silver metaphosphate (space group R3m); r2SCAN (remark: doubtful); calculated smallest direct gap 1.995 eV
Nb₂AsP (space group Imm2), biaxial ε∥ = +0.8%, (001) plane; PBEsol; lattice constant a 3.382 Å; lattice constant b 3.429 Å; lattice constant c 11.36 Å; density 7.356 g/cm³; mean distance to the nearest neighbour 2.549 Å; shortest distance from As to its first shell of neighbours 2.598 Å
Pb₂Zn₃S₄Se (space group Imm2); PBEsol (remark: doubtful: the gap is so narrow that the bands may be inverted); hole mass (harmonic mean over directions) 0.451 m_e
Pb2ScNbO6 (space group Amm2); LDA; formation energy -2.65 eV per atom
Ge3SiO8 (space group C2), -0.8% biaxial strain in the (010) plane; PET-MAD-S 1.6+D3(BJ) (machine-learned potential); energy relative to the unstrained cell 0.276 meV/atom; mean in-plane stress, positive in tension -0.382 GPa
Al7P6As (space group Cm); PBEsol; lowest optical phonon at the zone centre (negative if imaginary) 84.79 cm⁻¹
CdZnSeTe (space group P3m1), +1.6% uniaxial strain along [11-20]; Stillinger-Weber (force field); energy relative to the unstrained cell 1.329 meV/atom; uniaxial stress, positive in tension 0.970 GPa
Ru₂IrNi (space group Pmm2), uniaxial strain ε = +1% along [100]; PBE; density of states within about 0.2 eV of the Fermi level 1.259 states/eV per atom; mean Fermi velocity 2.982 10⁵ m/s; energy relative to the unstrained cell 1.273 meV/atom; uniaxial stress, positive in tension 3.527 GPa